DFT results

According to HSE06, the cubic perovskite potassium nickel trifluoride(210) surface (terminated by a half-occupied layer of KF, with NiF2 beneath, from the bulk band edges) has a CBM depth below vacuum of 0.94 eV.
According to r2SCAN+rVV10, the (100) surface of K9Fe2S7 (P213) (ending in K over KS, from the bulk band edges) has a CBM depth below vacuum of 1.58 eV.
At the r2SCAN with HSE06 band edges level, a missing S atom in AlGaS4Sr (P4/nbm) (remark: further charges may be stable) shows a zero-phonon line energy E_ZPL for capture of an electron by the defect with charge +2 of 2.11 eV, an E_rel (e⁻ capture at q = +2) of 1.57 eV, a mean phonon energy of the q → q − 1 electron-capture transition with q = +2 of 12 meV, a Huang–Rhys factor (lower bound) for electron capture in the +2 charge state of 131.5 and a classical electron capture barrier ΔE_b (initial charge +2) of 0.05 eV.
At the r2SCAN+rVV10 with HSE06 band edges level, S on the Br site in As3BrHg2 (C2/c) shows a (1+/1-) transition level above the valence band of 0.59 eV and a (1+/1-) transition level below the conduction band of 0.87 eV.
At the r2SCAN level, the (01-12) surface of Ni3S2 (R32) (ending in half a plane of Ni over Ni and 2 S) shows an E_vac − E_F of 5.28 eV.
At the r2SCAN level, a dilute P solute in Co7NiSi16 (Fm-3m) (remark: it replaces Si; with a chemical potential of -0.25 eV for the replaced atom) shows an enthalpy of solution from the pure element of -0.22 eV.
At the HSE06 level, interstitial O in tetragonal YNbO4 (I41/a) shows a (2+/0) transition level above the valence band of 0.90 eV, a (2+/0) transition level below the conduction band of 4.56 eV, a (0/2-) transition level above the valence band of 2.63 eV and a (0/2-) transition level below the conduction band of 2.83 eV.
At the r2SCAN level, the Rh2O3(II)-type indium oxide(001) surface (terminated by a half-occupied layer of O, with O and In beneath) shows a surface relaxation Δz of the outer O atoms (relative to the slab center, outward positive) of -0.19 angstrom.
At the r2SCAN level, a configurationally random alloy of Zn2MoO4(Se0.2Te0.8O3) (P2_1) shows an alloy formation energy relative to the end members of -0.4 meV per atom, an enthalpic interaction parameter of -0.026 eV per shared site, a ρ of 4.89 g/cc and an excess volume relative to Vegard's law of -0.1 %.
According to r2SCAN, the barium zirconate(100) surface (I4/mcm) (O-terminated, with BaZrO beneath) has a surface relaxation Δz of the outer O atoms (relative to the slab center, outward positive) of -0.39 angstrom.
At the r2SCAN level, the AlAu2Sr(100) surface (Pnma) (Au-terminated, with SrAu beneath) shows a specific surface energy of 1.00 J/m^2.
According to HSE06, Zn interstitial migration in tin monoxide (P4/nmm) (tetragonal, q = +2) has an energy barrier for migration within the (0 0 1) plane of 0.61 eV.
According to r2SCAN with HSE06 band edges, Zr on Y's site in YSeF (P21/m) (site 2e at 0.54 0.25 0.37, in the growth that favours it most) has a formation energy with the Fermi level at midgap of 0.11 eV.
According to r2SCAN+U, a configurationally random alloy of SrMoxRu1−xO3 (x = 0.5) (Pm-3m) has an average Mo–O nearest-neighbor distance of 1.99 angstrom and an average Ru–O nearest-neighbor distance of 2.01 angstrom.
At the HSE06 level, the AuO6Sc3(1-10) surface (P-1) (terminated by a half-occupied layer of O, with O beneath, from the bulk band edges) shows an IP of 8.01 eV.
According to HSE06, the ordered Mg0.5Zn0.5O(10-17) surface (R-3m) (terminated by a half-occupied layer of Zn, with O beneath, from the bulk band edges) has a CBM depth below vacuum of 1.53 eV.
According to HSE06, AgBr6CuI2 (P-1) has a computed electronic band gap of a single layer of 0.79 eV.
According to HSE06, the (100) surface of BaAl4Sb2O12 (I4/m) (ending in 3 O over Al4Sb2O6, from the bulk band edges) has a CBM depth below vacuum of 3.34 eV.
According to r2SCAN, the Si6Tc7U4(110) surface (Im-3m) (terminated by a half-occupied layer of Tc, with U2TcSi2 beneath) has an E_vac − E_F of 3.53 eV.
According to PBE0, Be on the B site adjacent to a B antisite on the N site in hexagonal boron nitride has a (0/1-) acceptor level above the valence band of 3.31 eV and a (1-/2-) double acceptor level above the valence band of 4.74 eV.
At the HSE06 level, a substitutional N impurity adjacent to a substitutional N impurity in alpha-germanium shows a pair binding energy for (N_Ge-N_Ge)[0] from N_Ge[0] + N_Ge[0] (energy released on pairing) of 2.16 eV.
According to r2SCAN, the pre-perovskite lead titanate(001) surface (terminated by a half-occupied layer of PbTiO3, with PbTiO3 beneath, from the bulk band edges) has a CBM depth below vacuum of 3.32 eV.
According to r2SCAN with HSE06 band edges, Mg on the Na site in NaO12P3Sn2 (R-3c) (at the chemical potential limit most favorable to the defect) has a formation energy at the VBM for charge state +1 of -2.12 eV, a formation energy at the VBM for charge state 0 of 2.32 eV and a formation energy at the VBM for charge state -1 of 5.88 eV.
According to r2SCAN with HSE06 band edges, Ho on the Pd site in BaO6PdTe (P312) (in equilibrium with the host's decomposition products) (remark: further charges may be stable) has a formation energy at the VBM for charge state 0 of 2.22 eV and a formation energy at the VBM for charge state -1 of 3.24 eV.